Computed values

| Compound | Space group | System | Method | Remark | Result |
|---|---|---|---|---|---|
| rhombohedral Ni<sub>2</sub>CuIO<sub>6</sub> | #146 | - | DFT-PBEsol | - | density of states within about 0.2 eV of the Fermi energy 0.520 states/eV per atom; DOS spin polarization near E<sub>F</sub> -57.68 %; maximum site-projected spin moment 1.321 μ_B |
| Sc5Co4Ga | P4/mmm | +1.6% uniaxial strain along [100] | DFT-r2SCAN | - | density of states within about 0.2 eV of the Fermi energy 0.378 states/eV per atom; DOS spin polarization near E<sub>F</sub> 16.19 %; maximum site-projected spin moment 1.183 μ_B |
| cubic PbW<sub>3</sub> | #223 | biaxially strained by +1.5% in the (111) plane | DFT-HSE06 | - | density of states within about 0.2 eV of the Fermi energy 0.442 states/eV per atom |
| CoAu3Al4 | P-3m1 | on the lattice of CoAu3Sn4 | DFT-r2SCAN | - | density of states within about 0.2 eV of the Fermi energy 0.548 states/eV per atom |
| NbRhCoCu | F-43m | - | SCAN | - | density of states within about 0.2 eV of the Fermi energy 0.291 states/eV per atom; average Fermi velocity 3.760 10⁵ m/s |
| tetragonal Pd<sub>5</sub>MnSi | #123 | biaxially strained by +3.6% in the (001) plane | DFT (LDA) | - | density of states within about 0.2 eV of the Fermi energy 0.333 states/eV per atom; DOS spin polarization near E<sub>F</sub> 23.32 %; maximum site-projected spin moment 3.592 μ_B; magnetocrystalline anisotropy energy (positive for an easy axis) -0.040 meV atom⁻¹; K<sub>u</sub> -0.439 MJ/m³; atomic orbital magnetic moment (most magnetic element) 0.025 μ_B |
| monoclinic InMnY | #12 | - | vdW-DF-cx | - | density of states within about 0.2 eV of the Fermi energy 0.661 states/eV per atom |
| tetragonal Zr<sub>2</sub>CuSb<sub>3</sub> | #115 | - | DFT (LDA) | - | density of states within about 0.2 eV of the Fermi energy 0.580 states/eV per atom |
| Fe5Co2 | C2/m | - | DFT-r2SCAN | - | density of states within about 0.2 eV of the Fermi energy 0.352 states/eV per atom; DOS spin polarization near E<sub>F</sub> -28.93 %; maximum site-projected spin moment 2.732 μ_B |
| Mo3Ru3AgAl | #25 | +4.5% shear strain between [010] and [001] | SOGGA | - | density of states within about 0.2 eV of the Fermi energy 0.947 states/eV per atom; elastic strain energy 5.047 meV atom⁻¹; shearing stress (τ) 2.442 GPa |
| ZrTaMo6 | Amm2 | - | r²SCAN+SOC | doubtful | density of states within about 0.2 eV of the Fermi energy 0.490 states/eV per atom |
| Rh2CoAs | I4/mmm | - | WC | - | density of states within about 0.2 eV of the Fermi energy 0.587 states/eV per atom; average Fermi velocity 3.689 10⁵ m/s; DOS spin polarization near E<sub>F</sub> -6.57 %; maximum site-projected spin moment 1.583 μ_B |